Gold replacing cobalt in CoNiCuSi [F4̄3m, cubic] (1 of 8 replaced) was studied in HISS (remark: doubtful), where its net spin moment of the cell equals 11.87 μB.
Within r²SCAN, a neutral potassium-site vacancy in RbKCaH₄ [I4mm, tetragonal] (35-site supercell) is found to have a net spin moment of the cell of 1 μB and a largest spin moment on one atom of 0.079 μB.
Cl substituting for S (site 2 of 3) in AlPS3Se [P1] (1 in 18) was studied in r²SCAN+D3(BJ)-ATM, where its net spin moment of the cell equals 1 μB and its largest spin moment on one atom equals 0.254 μB.
Within r²SCAN+rVV10, Ag substituting for Al (site 4 of 4) in kyanite (Al2SiO5) [P-1] (1 in 8) is found to have a net spin moment of the cell of 2 μB and a largest spin moment on one atom of 0.858 μB.
Within r²SCAN, Re substituting for Sn in rock-salt SnTe [Fm-3m] (1 in 16) (remark: doubtful) is found to have a net spin moment of the cell of 1 μB.
Within r²SCAN, yttrium replacing calcium in SrCaGe [P4/nmm, tetragonal] (1 of 8 replaced) (remark: doubtful: the moment doesn't fit the electron count, so bands are partly filled on this k-mesh) is found to have a net spin moment of the cell of 0.796 μB and a largest spin moment on one atom of 0.088 μB.
Lead replacing sodium in NaLiS [P4/nmm, tetragonal] (6.25% Pb substitution) was studied in r²SCAN, where its net spin moment of the cell equals 1 μB and its largest spin moment on one atom equals 0.316 μB.
Within GGA-PBEsol, Sn substituting for P (site 1 of 4) in Ga2PAs [Pm] (1 in 8) (remark: doubtful) is found to have a net spin moment of the cell of 0.332 μB and a largest spin moment on one atom of 0.050 μB.
Selenium replacing chlorine (next to 1 Au) in Cs₂CuAuCl₆ [I4/mmm, tetragonal] (1 of 18 replaced) was studied in r²SCAN+D3(BJ), where its net spin moment of the cell equals 1 μB and its largest spin moment on one atom equals 0.549 μB.
Copper replacing cadmium in Fr₂CdTe₂ [Ibam, orthorhombic] (1 of 6 replaced) was studied in GGA-PBEsol, where its net spin moment of the cell equals 1 μB and its largest spin moment on one atom equals 0.224 μB.
Phosphorus replacing magnesium in wolframite-type MgMoO₄ (1 of 4 replaced) was studied in r²SCAN, where its net spin moment of the cell equals 3 μB and its largest spin moment on one atom equals 1.097 μB.
Within r²SCAN, a neutral cobalt-on-palladium antisite in CoPdNi₂ [Cm, monoclinic] (36-site supercell) (remark: doubtful) is found to have a net spin moment of the cell of 36.16 μB.